Simulation summary

When Cd2HgS2Se (space group Imm2) is calculated with GLLB-SC, the hole conductivity effective mass (directional harmonic mean) is 0.235 m0.
When C18H8N4O2 (space group C2/m) (+2% strain applied along the [100] axis) is calculated with r²SCAN+D3(BJ) (remark: doubtful), the hole conductivity effective mass (directional harmonic mean) is 1.920 m0.
When SrHOF (space group P63mc) is calculated with WC (remark: doubtful), the hole conductivity effective mass (directional harmonic mean) is 5.046 m0.
When BaSrTe2O8 (space group P-3m1) is calculated with PBEsol (remark: doubtful), the hole conductivity effective mass (directional harmonic mean) is 4.136 m0.
When potassium metatantalate (space group Pm-3m) (+1% (110) biaxial strain) is calculated with HSE06 (remark: doubtful), the hole conductivity effective mass (directional harmonic mean) is 1.448 m0.
We ran rev-vdW-DF2 on orpiment (As2S3) (space group P21/c) and found that its hole conductivity effective mass (directional harmonic mean) is 0.843 m0.
When C7H9NO2Se (space group P1) (on the lattice of C7H9NO2S) is calculated with HISS (remark: doubtful), the hole conductivity effective mass (directional harmonic mean) is 2.554 m0.
We ran PBEsol on caesium arsenate (space group Imm2) (remark: doubtful) and found that its hole conductivity effective mass (directional harmonic mean) is 4.140 m0.
When Cu2AlBSe4 (space group Ama2) is calculated with r2SCAN, the hole conductivity effective mass (directional harmonic mean) is 0.359 m0.
When Rb3AgNa2Li2Te4 (space group Fmm2) is calculated with r2SCAN, the hole conductivity effective mass (directional harmonic mean) is 0.711 m0.
When W2Mo2SSe7 (space group P3m1) (+1.5% biaxial strain in the (0001) plane) is calculated with LDA (remark: doubtful: the gap is so narrow that the bands may be inverted), the hole conductivity effective mass (directional harmonic mean) is 1.042 m0.
We ran r²SCAN+D3(BJ)-ATM on C2H6IAs (space group Pbca) (remark: doubtful) and found that its hole conductivity effective mass (directional harmonic mean) is 4.477 m0.